| crystal | space group | system | method | remark | common logarithm of the permeability coefficient in atoms per metre per second at 100 °C | common logarithm of the permeability coefficient in atoms per metre per second at 400 °C | common logarithm of the permeability coefficient in atoms per metre per second at 800 °C |
|---|---|---|---|---|---|---|---|
| TiTaN2 | I41/amd | interstitial F diffusion, approximately isotropic, value for the fastest direction, HF and H2 at 1 bar each, hypothetical dilute solid solution with no compound phases | RPBE + harmonic transition-state theory on rescaled r2SCAN geometries and vibrations | not checked against measurements; the real crystal is probably full of vacancies, unlike this ideal one | -55.3 | -22.7 | -7.5 |
| V2AlC | P63/mmc | interstitial O diffusion, fast-diffusion direction, which lies in the (001) plane, H2O/H2 atmosphere at 1 bar per gas, dilute-limit model excluding compound formation | RPBE + harmonic transition-state theory on rescaled r2SCAN geometries and vibrations | not checked against measurements; one saddle of the network is mostly a move of host atoms, with an assumed prefactor; beyond the dilute limit, so only a formal value | 1.1 | 9.6 | 13.7 |
| CoAl | Pm-3m | interstitial Br diffusion, Br2 pressure of 1 bar, dilute limit assumed, compound phases excluded | PBEsol + harmonic transition-state theory on rescaled r2SCAN geometries and vibrations | not checked against measurements; run without spin, though r2SCAN would give the crystal moments; the small cell strains the interstitial, raising its energy; the small cell strains the saddle, raising its energy | -114.5 | -55.7 | -28.4 |
| Pd2Si | P-62m | C migration by the interstitial mechanism, in the fastest direction, along [001], under 1 bar each of CH4 and H2, as if the solution stayed dilute and no compound formed | r2SCAN+rVV10 + harmonic transition-state theory on rescaled r2SCAN geometries and vibrations | not checked against measurements; one saddle of the network is mostly a move of host atoms, with an assumed prefactor; one hop wasn't confirmed by a DFT saddle, so a barrier may be higher | -36.6 | -8.1 | 5.4 |
| Nb | Im-3m | interstitial B diffusion, B2H6 and H2 partial pressures of 1 bar each, dilute-solution approximation, compound formation neglected | r2SCAN+rVV10 + harmonic transition-state theory on rescaled r2SCAN geometries and vibrations | the same calculation in r2SCAN missed its lab check on diffusivities; beyond the dilute limit, so only a formal value | 18.9 | 22.8 | 24.8 |
| WN | Pm-3m | interstitial He diffusion, in a 1 bar helium atmosphere, treated as a dilute solid solution with no compound phases | r2SCAN + harmonic transition-state theory | not checked against measurements; one saddle of the network is mostly a move of host atoms, with an assumed prefactor; a lower path may have been missed | -75.4 | -34.7 | -15.8 |
| Ni2Al3 | P-3m1 | He migration by the interstitial mechanism, in the fastest direction, within the (001) plane, under 1 bar of He, as if the solution stayed dilute and no compound formed | RPBE + harmonic transition-state theory on rescaled r2SCAN geometries and vibrations | not checked against measurements | -36.7 | -12.8 | -1.7 |
| Ta4N5 | I4/m | interstitial C diffusion, via kick-out of N by C, along the fastest direction [001], p(CH4) = p(H2) = 1 bar, assuming a dilute solution and no compound formation | r2SCAN+rVV10 + harmonic transition-state theory on rescaled r2SCAN geometries and vibrations | not checked against measurements | -66.1 | -24.3 | -4.7 |